Computed values

With r2SCAN+rVV10, we obtain for the reaction Si-O + HBr → Si-Br + H-O of one molecule with one Si-O bond in organosilicate glass (SiCOH) with one methyl group to each Si (modelled as Si22C22O33H66) (at one 1.63 Å bond picked as typical, with the attacked Si bonded to 3 O and 1 C, and the leaving O to 2 Si at an angle of 130° to the bond, at the transition state) (remark: the glass is a bond-switching model) a partial charge of the attacked silicon from Bader analysis of 2.99 e, a net Bader charge on the departing O of -1.51 e, a Bader charge on the Br atom of the molecule of -0.66 e and a Bader charge on the transferred H atom of 0.64 e.